Computed values

crystal & symmetry & case & functional & ionization energy [eV] \\
\hline
GaMo$_4$Se$_4$Te$_4$ & No. 216 & (311) facet, TeSe termination above Ga, from the bulk band edges & HSE06 hybrid DFT & 5.51 \\
AgRuO3 & R-3 & (01-12) surface, ending in O over Ru, from the bulk band edges & HSE06 hybrid DFT & 6.56 \\
CdMgSeTe & No. 160 & (11-20) facet, CdMgSeTe termination above CdMgSeTe, from the bulk band edges & HSE06 hybrid DFT & 5.67 \\
Gd$_2$O$_7$Si$_2$ & No. 2 & (010) facet, O (out of 3 O) termination above O, 2 O (out of 3 O) and Si, from the bulk band edges & r2SCAN meta-GGA & 7.48 \\